1. orthorhombic ZrTcBN (No. 63): r²SCAN bulk modulus 291 GPa
2. tetragonal CuMgMnGaO4 (No. 82): r2SCAN+U bulk modulus 128 GPa
3. rhombohedral AlWN3 (No. 148): r²SCAN bulk modulus 249 GPa
4. tetragonal Nb2VO3 (No. 123): r²SCAN bulk modulus 243 GPa
5. 2H-SiC (P63mc): r2SCAN+rVV10 bulk modulus 230 GPa; vs measured: SiC (phase not stated): bulk modulus = 217 GPa (ceramic, hot-pressed)
6. orthorhombic NiCdZn (No. 74): r2SCAN+rVV10 bulk modulus 127 GPa
7. cubic antiperovskite Ca3PN: r²SCAN bulk modulus 69 GPa
8. rhombohedral Mn2FeCo2 (No. 166): r²SCAN bulk modulus 139 GPa